- amorphous HfO2 with 6.7 OH per nm², reaction [C6H6N]* + GaMe3 → Me* + [C6H6N]GaMe2 (GaMe3 = trimethylgallium) at a full inhibitor layer of aniline (bound by aniline + OH* → C6H6N* + H2O; 4.2 per nm²), less one molecule per cell,, 1.19 nm² cell, gas at 10 Pa: transition-state theory on optB88-vdW//r2SCAN+rVV10 (remark: not checked against measurements; from a constrained structure, not a true saddle; one patch of a glass that a learned potential made; the products lie above the transition state; with estimated vibrations) log10 of the net rate per site in s⁻¹ at 150 °C, ignoring competing reactions -8.5, log10 of the net rate per site in s⁻¹ at 250 °C, ignoring competing reactions -7.5, log10 of the net rate per site in s⁻¹ at 350 °C, ignoring competing reactions -6.8
- TiN (100), bare, reaction C5H9O2* → C5H9O* + O* at a full inhibitor layer of pivalic acid (bound by tBuCOOH → C5H9O2* + ½ H2; 3.9 per nm²), A = 1.78 nm² per cell: r2SCAN+rVV10 d_TS(C–O) of the bond cleaved in the reaction 1.96 angstrom, lower bound on ν_imag of the transition state 241 1/cm, zero-point vibrational energy correction to the reaction barrier -0.08 eV
- Ru(0001) with 1 ML of H in fcc hollow sites, reaction RuCp2 → Ru(C5H5)* + C5H5* (RuCp2 = bis(cyclopentadienyl)ruthenium), in-plane cell area 1.01 nm², pressure of the gas 10 Pa: transition-state theory on rev-vdW-DF2//r2SCAN+rVV10 (remark: this method missed its lab check on sticking probabilities; another reaction may be faster; the saddle covers only part of the step; the saddle may be that of another motion; with estimated vibrations) lg(k/s⁻¹) for the reaction starting from the adsorbed state, 250 °C -6.8
- bare W(110), reaction Hf(NMe2)4 → Hf(NMe2)3* + NMe2* (Hf(NMe2)4 = tetrakis(dimethylamido)hafnium) at a full inhibitor layer of 1-hexene (bound by BuCHCH2 → C6H11* + ½ H2; 3.4 per nm²), less one molecule per cell,, 1.48 nm² cell: r2SCAN+rVV10 r‡(Hf–N) for the reacting atoms 3.19 angstrom, r‡(N–W) for the reacting atoms 2.12 angstrom
- amorphous SiO2 surface with an OH density of 4.1 nm⁻², reaction O-H* + MoO2Cl2 → O-MoO2Cl* + HCl at a full inhibitor layer of phenylphosphonic acid (bound by PhPO3H2 + OH* → PC6H6O3* + H2O; 3.4 per nm²), in-plane cell area 1.45 nm², pressure of the gas 10 Pa: transition-state theory on optB88-vdW//r2SCAN+rVV10 (remark: not checked against measurements; a higher saddle may lie on the way; a surface atom is drawn up, over an unknown barrier; an unconfirmed saddle; one patch of a glass that a learned potential made; the slab has a lower form; with estimated vibrations) log10 of the net rate per site in s⁻¹ at 250 °C, ignoring competing reactions -13.6, log10 of the net rate per site in s⁻¹ at 400 °C, ignoring competing reactions -10.7, log10 of the net rate per site in s⁻¹ at 550 °C, ignoring competing reactions -8.9
- bare Cu(111) surface, reaction C2H2N3* + H2O → triazole + OH* at a full inhibitor layer of 1,2,4-triazole (bound by triazole → C2H2N3* + ½ H2; 5.4 per nm²), A = 1.48 nm² per cell: RPBE//r2SCAN+rVV10 (remark: r2SCAN+rVV10 missed its lab check on layers' densities and losses; from a constrained structure, not a true saddle) apparent activation energy relative to the separated reactants 0.72 eV